## SrCa2Se3 (Immm, orthorhombic)
r²SCAN+rVV10 results
principal component of the electric field gradient at the strontium site: -1.55 ×10²¹ V/m²
(Vxx − Vyy)/Vzz at the Sr site: 0.70
magnitude of e²qQ/h at the Sr site: 11.4 MHz
highest Sr NQR frequency: 1.82 MHz
principal component of the electric field gradient at the calcium site: 0.49 ×10²¹ V/m²
(Vxx − Vyy)/Vzz at the Ca site: 0.43